Task: estimate the HSE06 on r2SCAN geometries result for a Ga atom (neighbours O at 1.80, 1.86, 1.86 and 1.98 Å; nearest metal Ga at 2.99 Å; 2.76 Å from the defect) at an O vacancy (charge +2; the missing O was bonded to 2 Ga and 1 Zn; nearest metals Zn at 1.9 Å, Ga at 2.5 Å, Ga at 2.8 Å, Ga at 2.8 Å and Ga at 3.2 Å) in a-Ga-Zn-O (cation ratio Ga:Zn = 2:1) (remark: such values missed their lab check; a learned potential made the glass).
Answer: quadrupole coupling C_Q of ⁷¹Ga 23.3 MHz and field-gradient asymmetry η 0.76